First-principles data

compound; system; theory; remark; result
bixbyite In2O3; zinc substituting for indium (Zn_{In}), site In (C2), q = +3, 2 unpaired electrons, free-carrier scattering off, N_def = 1×10²⁰/cm³; HSE06 (partly with r²SCAN force constants) + T-matrix and Boltzmann transport; "the same calculation in r2SCAN missed its lab check on dopants that give free carriers; the defect's scattering is probably a little low; leaves out scattering by the defect's spin or reorientation; rough, as an atom is too loosely held to be harmonic"; "mean phonon-defect scattering rate (0.5 THz) 0.32 ns⁻¹; mean phonon-defect scattering rate (1 THz) 7.9 ns⁻¹; mean phonon-defect scattering rate (1.5 THz) 110 ns⁻¹; mean phonon-defect scattering rate (2 THz) 64 ns⁻¹; mean phonon-defect scattering rate (3 THz) 110 ns⁻¹; mean phonon-defect scattering rate (4 THz) 120 ns⁻¹"
Al(CH3CH(CH2)CH3)(CH3O)* ⟶ Al(CH3O)* + CH3CH(CH2)CH3* over the Al termination of D023-type ZrAl3(110); -; RPBE//rev-vdW-DF2; -; activation barrier from the adsorbed reactant 0.85 eV